Q: What does transition-state theory on r²SCAN+rVV10 give for the reaction [C4H9S]* + GaMe3 → Me* + [C4H9S]GaMe2 (GaMe3 = trimethylgallium) at a full inhibitor layer of butanethiol (bound by BuSH → C4H9S* + ½ H2; 5.6 per nm²) on bare (100) face of TiN (1.78 nm² slab cell, gas phase at 10 Pa) (remark: not checked against measurements; from a constrained structure, not a true saddle; in the adsorbed product the ligand only bridges to the surface; the products lie above the transition state; the reference layer relaxed to a lower form; the top may be a constrained point on the way into the layer; with estimated vibrations)?
A: The log10 of the reverse rate constant in s⁻¹ (250 °C) is 8.7.